DFT results

We ran LDA on Ir₂CoNi₅Si₈ (Pm) (+2% strain along the [010] axis, no transverse cell relaxation) and found that its density of states within about 0.4 eV of the Fermi level is 0.329 states/eV per atom.
We ran rev-vdW-DF2 on CdGa₂SnO₆ (P3̄m1) and found that its volume is 12.4 Å³ per atom.
We ran PBE+D3(BJ) on AlScCl₆ (R3) and found that its density is 2.473 g/cm³, its mean distance to the nearest neighbour is 2.357 Å, its lattice constant a is 6.153 Å, its lattice constant c is 17.49 Å and its mean distance from the Al site to its 6 nearest neighbours is 2.339 Å.
When Na₃As (P6₃/mmc) is calculated with PW91, the lowest optical phonon at the zone centre (negative if imaginary) is -48.75 cm⁻¹.
When PbIrAs₂ (R3m) (under 4 GPa pressure) is calculated with PBEsol, the density of states within about 0.2 eV of the Fermi level is 0.469 states/eV per atom and the mean Fermi velocity is 5.512 10⁵ m/s.
We ran PBEsol on marcasite-type RuAs₂ (ε_biax = +1.6% in the (001) plane) (remark: without LO-TO splitting) and found that its highest zone-center phonon is 290 cm⁻¹.
When SrBaZr₂O₆ (P4/mmm) (+0.75% axial strain in the [100] direction) is calculated with rigid-ion Morse (force field), the energy relative to the unstrained cell is 0.892 meV/atom and the uniaxial stress, positive in tension is 2.577 GPa.
We ran r2SCAN+D3(BJ) on S (P3₁21) and found that its hole mass (harmonic mean over directions) is 0.844 m_e.